According to HSE06 on r2SCAN geometries, an In atom (neighbours O at 2.03, 2.10, 2.11 and 2.17 Å; nearest metal Ga at 2.65 Å; 2.31 Å from the defect) at an O vacancy holding one H (charge 0; as H on metal; the missing O was bonded to 1 In and 2 Zn; nearest metals Zn at 1.7 Å, Zn at 2.0 Å, In at 2.3 Å, Zn at 3.0 Å and Zn at 3.1 Å) in a-InGaZnO (In:Ga:Zn = 1:1:2) (remark: not checked against measurements; a learned potential made the glass; this method's Ga and In couplings were 30 to 70% too small in two measured radicals; the isotropic part lacks core polarization; this form is never the stable one in HSE06) has an isotropic hyperfine constant A_iso of ¹¹⁵In of 1668 MHz, a ¹¹⁵In hyperfine coupling tensor principal component (smallest in magnitude) of 1583 MHz, a ¹¹⁵In hyperfine interaction along the principal axis of second-strongest coupling of 1591 MHz and a ¹¹⁵In hyperfine interaction along the principal axis of strongest coupling of 1829 MHz.
According to LAK on r2SCAN geometries, an O atom (bonded to 3 Ga; 3.11 Å from the defect) at an O vacancy (charge +2; the missing O was bonded to 2 Ga and 1 Zn; nearest metals Zn at 2.4 Å, Ga at 2.5 Å, Ga at 2.8 Å, Ga at 2.9 Å and Zn at 3.3 Å) in amorphous GaZnO_x (Ga/Zn = 2/1) (remark: such values missed their lab check; a learned potential made the glass; the sign means little, as η is near 1) has an electric quadrupole coupling constant C_Q of the O-17 nucleus of 3.88 MHz.